First-principles data

formula & symmetry & theory & CIE L* & a* coordinate in CIELAB color space & CIELAB b* & metric chroma C*$_{ab}$ \\
\hline
Sn$_{5}$Sr$_{3}$ & Cmcm & r²SCAN & 80 & -4 & 1 & 4 \\